Formula & Space group & Method & Average volume per atom [Å3/atom] \\
\hline
CuAu-type NiPt & - & PET-OMat-S (machine-learned potential) & 13.3 \\
trigonal Sr2TeBrCl & P3m1 & rVV10 & 34.0 \\